Calculated properties

compound  space group  method  remark  specific surface energy [J m-2]
Al2MgSi2(01-12) surface  #164  DFT (r2SCAN)  -  0.78
ZnSiSbAs(110) surface  #9  DFT (r2SCAN)  may be polar  0.80